DFT results

[DFT (r2SCAN)] HfSc2Mg (R-3m), (10-10) face, 3.7 Å thin film (remark: doubtful: the cells may differ in a second way, such as a distortion that only some of them made, so their differences needn't come from the stated change): mean NN distance = 2.989 Å, closest atom–atom distance = 2.871 Å
[DFT (r2SCAN)] AgNa2PO4 (I-42m), (100) face, 4.8 Å thin film: mean NN distance = 1.786 Å, distance between the top and bottom atomic planes of the slab = 4.502 Å, closest atom–atom distance = 1.534 Å
[DFT (r2SCAN)] CaYIr (F-43m), (110) surface, 11.9 Å film: mean NN distance = 2.824 Å, distance between the top and bottom atomic planes of the slab = 10.14 Å, closest atom–atom distance = 2.669 Å
[hybrid DFT (HSE06)] NbBiBa2O6 (C2/m), (010) face, 6.0 Å thin film: mean NN distance = 2.081 Å, distance between the top and bottom atomic planes of the slab = 4.943 Å, closest atom–atom distance = 1.807 Å
[DFT (r2SCAN)] AuLa5 (P4/mmm), (110) face, 5.3 Å thin film: mean NN distance = 3.263 Å, distance between the top and bottom atomic planes of the slab = 2.874 Å, closest atom–atom distance = 3.038 Å
[DFT (r2SCAN)] Rh3MnZr4 (P4/mmm), (110) face, 6.8 Å thin film: mean NN distance = 2.737 Å, distance between the top and bottom atomic planes of the slab = 4.815 Å, closest atom–atom distance = 2.636 Å
[DFT-PBEsol] Hf2AsP (P63/mmc), (11-20) face, 9.2 Å thin film: mean NN distance = 2.518 Å, distance between the top and bottom atomic planes of the slab = 7.694 Å, closest atom–atom distance = 2.431 Å
[DFT (r2SCAN)] U3Si (triuranium silicide) (I4/mcm), (101) face, 9.7 Å thin film: mean NN distance = 2.735 Å, distance between the top and bottom atomic planes of the slab = 7.673 Å, closest atom–atom distance = 2.600 Å
[r2SCAN+rVV10] RhMnCl6 (C2), 2D slab, N = 2 layers: mean NN distance = 2.320 Å, separation of the outermost nuclei along the surface normal = 8.602 Å, mean interlayer spacing ⟨d⟩ = 5.764 Å
[HSE06+D3] Sb4STe5 (C2/m), 2D slab, N = 2 layers: mean NN distance = 2.950 Å, separation of the outermost nuclei along the surface normal = 17.58 Å, mean interlayer spacing ⟨d⟩ = 10.25 Å
[hybrid DFT (HSE06)] Bi2AcLi2K (P-3m1), (11-20) face, 9.8 Å thin film: mean NN distance = 3.002 Å, distance between the top and bottom atomic planes of the slab = 8.345 Å, closest atom–atom distance = 2.712 Å
[DFT-PBEsol] CaNbB4, (11-20) film, about 8 Å thick, with Ba for the outermost Ca: mean NN distance = 2.007 Å, separation of the outermost nuclei along the surface normal = 8.035 Å, substituent–host NN distance in the slab = 3.014 Å
[HSE06+D3] InSbSe (Cm), sheet, 2 layers: mean NN distance = 2.694 Å, separation of the outermost nuclei along the surface normal = 11.64 Å, mean interlayer spacing ⟨d⟩ = 7.408 Å
[hybrid DFT (HSE06)] Nb2Mg2O7 (C2/m), (010) face, 8.7 Å thin film: mean NN distance = 1.871 Å, distance between the top and bottom atomic planes of the slab = 7.570 Å, closest atom–atom distance = 1.806 Å
[DFT (r2SCAN)] TaNiGa (P-62m), (10-10) surface, 10.9 Å film: mean NN distance = 2.438 Å, distance between the top and bottom atomic planes of the slab = 9.426 Å, closest atom–atom distance = 2.343 Å
[DFT (r2SCAN)] CaPtZnAl2 (I4mm), (100) surface, 12.4 Å film: mean NN distance = 2.603 Å, distance between the top and bottom atomic planes of the slab = 10.42 Å, closest atom–atom distance = 2.423 Å
[r2SCAN+D3(BJ)] HfSn2S6 (C2/m), sheet, 1 layer: mean NN distance = 2.553 Å, separation of the outermost nuclei along the surface normal = 2.930 Å, lattice parameter a = 3.643 Å, b = 19.04 Å
[DFT-PBEsol] AlZn2Y3Mg3, (10-10) slab, about 13 Å thick, orientation given in the ordered crystal's axes, with lanthanum in place of the outermost yttrium: mean NN distance = 2.870 Å, separation of the outermost nuclei along the surface normal = 12.13 Å, substituent–host NN distance in the slab = 3.060 Å
[DFT (r2SCAN)] GaNi2Y2 (Immm), (010) face, 13.2 Å thin film: mean NN distance = 2.570 Å, distance between the top and bottom atomic planes of the slab = 12.42 Å, closest atom–atom distance = 2.216 Å
[DFT-PBEsol] Zn2Y2Ca, (100) slab, about 12 Å thick, orientation given in the ordered crystal's axes, with scandium in place of the outermost yttrium: mean NN distance = 2.846 Å, separation of the outermost nuclei along the surface normal = 9.832 Å, substituent–host NN distance in the slab = 2.667 Å
[DFT-PBEsol] CoFeMn2, (11-20) slab, about 7 Å thick, with nickel in place of the outermost manganese (remark: doubtful): mean NN distance = 2.363 Å, separation of the outermost nuclei along the surface normal = 6.149 Å, substituent–host NN distance in the slab = 2.369 Å
[DFT (r2SCAN)] Mg2Sc3Pd4 (P-3m1), (0001) surface, 8.7 Å film: mean NN distance = 2.701 Å, distance between the top and bottom atomic planes of the slab = 7.197 Å, closest atom–atom distance = 2.640 Å
[DFT (r2SCAN)] AlCuTi (P-6m2), (11-20) face, 4.2 Å thin film: mean NN distance = 2.554 Å, distance between the top and bottom atomic planes of the slab = 2.611 Å, closest atom–atom distance = 2.530 Å
[DFT (r2SCAN)] BiLuO4 (P2/c), (010) face, 10.8 Å thin film: mean NN distance = 2.068 Å, distance between the top and bottom atomic planes of the slab = 10.45 Å, closest atom–atom distance = 2.002 Å